First-principles data

Formula  Symmetry  Theory  Result
orthorhombic La₄BiTe₃  Cmmm  r2SCAN+rVV10  d_NN(La–Bi) 3.25 Å; d_NN(La–Te) 3.25 Å
orthorhombic CmVS₃  Pnma  r2SCAN  d_NN(V–S) 2.29 Å; shortest Cm–S bond length 2.89 Å